DFT results

niobium molybdenum nitride (NbMoN2) (P6_3/mmc), +0.8% uniaxial strain along [0001] by DFT (PBE) => density of states within about 0.2 eV of the Fermi energy 0.351 states/eV per atom, ΔE vs. the undeformed cell 1.224 meV/atom, σ (uniaxial, tension positive) 4.947 GPa
sodium zinc arsenide (NaZnAs) (P4/nmm), +2.25% biaxial strain in the (001) plane by r2SCAN meta-GGA => ΔE vs. the undeformed cell 5.905 meV/atom, half-trace of the in-plane stress tensor (compression negative) 2.119 GPa
indium gallium aluminum phosphide (In2GaAl3P6) (Cm), +2% uniaxial strain along [010] by HSE06@PBE => theoretical Eg^dir 2.240 eV
tin oxide (SnO2) (Fd-3m) by DFT (PBE) => lowest zone-centre optic mode frequency (negative when imaginary) -127.7 cm^-1, ⟨ε∞⟩ 2.778, direction-averaged n(0) 1.667, double refraction (ne − no) 0.000 [measured: SnO2 (P42/mnm): electronic permittivity = 4.1 (approximate value); SnO2 (cassiterite (rutile), P42/mnm): size of the birefringence = 0.097 (at 589 nm); SnO2 (tetragonal, P42/mnm): refractive index = 1.997 (293 K)]